Computed values

Within DFT (r2SCAN), Ni₂La₈C (space group C2/m, #12) is found to have a modulus of rigidity (G) of 13.0 GPa, an E of 32.7 GPa, a Poisson's ratio σ of 0.26, a density of 6.18 g cm⁻³, a bulk modulus −V(∂P/∂V) of 21.1 GPa and a universal anisotropy factor A_U of 0.93.

Within DFT (r2SCAN), Sc2Ir2Ga (space group Immm) is found to have a Ga quadrupolar coupling constant C_Q (absolute value) of 67.8 MHz and a Ga NQR frequency ν_NQR (highest line) of 35.9 MHz.

Within DFT (r2SCAN), Ga₇Y₂ (space group P3̄m1, #164) is found to have an elastic constant C11 of 114 GPa, an elastic constant C12 of 61.0 GPa, an elastic constant C13 of 51.8 GPa, an elastic constant C33 of 156 GPa, an elastic constant C44 of 44.7 GPa and an elastic constant C14 of -17.8 GPa.

Within DFT (r2SCAN), Rh₃NiY₂Ge₄ (space group P4̄m2, #115) is found to have a plasma frequency of 4.28 eV, a root-mean-square Fermi velocity of 4.76 ×10⁵ m/s, a bulk resistivity × electron mean free path of 13.5 ×10⁻¹⁶ Ω m², a lowest plasma frequency ω_p of 2.99 eV, a largest principal value of ω_p of 4.80 eV and a product of bulk resistivity and mean free path (ρ_0λ) along the optimal axis of 10.9 ×10⁻¹⁶ Ω m².

Within hybrid DFT (HSE06), Cs4BaP6O18 (space group P31c) is found to have a calculated electronic band gap of 6.99 eV.

Within r2SCAN+U, Li₂Cr₂H₃P₄O₁₆ (space group P1, #1) is found to have a μ_0M_s of 0.21 T and a spin polarisation at the Fermi level of 100 %.

Bi₈InSr₄ (space group Pmm2, #25) was studied in r2SCAN+rVV10, where its DOS(E_F) (with SOC) equals 0.38 per eV per atom.

TlKB₂Cl₈ (space group R3̄, #148) was studied in hybrid DFT (HSE06), where its calculated electronic band gap equals 6.60 eV.

Within r2SCAN+rVV10, ZnLaRbSe₃ (space group Cmcm, #63) is found to have a rubidium 4p occupation number per atom of 6.0, a rubidium 4p band centre (filled states only, valence band top at zero) of -10.12 eV, a lanthanum 5d occupation number per atom of 1.8, a lanthanum 4f occupation number per atom of 0.2, a lanthanum 4f band centre (filled states only, valence band top at zero) of -0.74 eV and a zinc 3d occupation number per atom of 10.

Within hybrid DFT (HSE06), La₂O₂ICl (space group P4mm, #99) is found to have a calculated smallest direct gap of 4.86 eV, a calculated electronic band gap E_g with SOC included of 4.53 eV and a calculated smallest direct gap including spin–orbit coupling (SOC) of 4.53 eV.

RhNi₂Sr (space group R3m, #160) was studied in DFT (r2SCAN), where its plasma frequency equals 3.68 eV, its root-mean-square Fermi velocity equals 3.40 ×10⁵ m/s, its bulk resistivity × electron mean free path equals 16.2 ×10⁻¹⁶ Ω m², its lowest plasma frequency ω_p equals 2.04 eV, its largest principal value of ω_p equals 4.27 eV and its product of bulk resistivity and mean free path (ρ_0λ) along the optimal axis equals 11.6 ×10⁻¹⁶ Ω m².

ordered Hf₂.₅Ti₀.₅In₂ (space group P4/mmm, #123) was studied in DFT (r2SCAN), where its free-carrier plasma energy without interband screening equals 4.02 eV, its minimum unscreened plasma energy over polarizations equals 1.85 eV, its lowest plasmon excitation energy equals 14.34 eV, its solar absorptance at zero transmittance equals 45 %, its VLT (10 nm film) equals 25 % and its hyperbolic bandwidth equals 0.00 eV.